When MgS (Fm-3m) is measured, the electronic permittivity is 5.11 (rock-salt). At the DFT (r2SCAN) level, B1 MgS shows an ion-clamped dielectric constant (r²SCAN) of 4.90. At the DFT (r2SCAN) level, Sc2HfN3 [Immm] shows a volume per atom of 11.4 Å³/atom. At the DFT (r2SCAN) level, Ti2WZn [Fm-3m] shows a magnetic moment per atom of 0.00 μ_B/atom. At the DFT (r2SCAN) level, a (110)-oriented PbW4O12 surface [Im-3m] shows a surface energy of 0.62 J/m². At the DFT (r2SCAN) level, Y3InRh4O12 [R3] shows a volume per atom of 11.8 Å³/atom. According to r2SCAN+rVV10, Mg3SbAs [P3m1] has a volume per atom of 23.5 Å³/atom. At the DFT (r2SCAN) level, Sn17Ge6 [I-43m] shows a magnetic moment per atom of 0.00 μ_B/atom. At the DFT (PBEsol) level, Sn3AsTe2 [P-3m1] shows a D_calc of 6.77 g/cm^3, an energy relative to competing phases of 29 meV per atom and a density of states at the Fermi level of 0.51 per eV per atom. At the r2SCAN+U level, a (100)-oriented MnRh2O4 surface [Pnma] shows a surface energy of 1.41 J/m². At the r2SCAN+U level, TiV6O8 [I-42m] shows a D_calc of 5.06 g/cm^3 and an energy relative to competing phases of 17 meV per atom. At the r2SCAN+U+rVV10 level, a (010)-oriented WOF6 surface [Cm] shows an ionisation energy of 9.10 eV. At the DD-r2SCANH with spin-orbit coupling level, La2Hf2O5S2 [I4/mmm] shows a calculated E_g of 3.90 eV.